{"compound": "CH2C(O)CHC(C)O* → CH2C(O)CHCC* + O* on Ru(10-11)", "method": "RPBE//rev-vdW-DF2", "activation barrier from the adsorbed reactant [eV]": 1.00}
{"compound": "the reaction CH3C(O)2CHC(CH2)O* → CH3C(O)2CC(CH2)O* + H* on Mo(111)", "method": "r²SCAN+rVV10//rev-vdW-DF2", "remark": "the same calculation in rev-vdW-DF2 missed its lab check", "activation barrier from the adsorbed reactant [eV]": 0.92}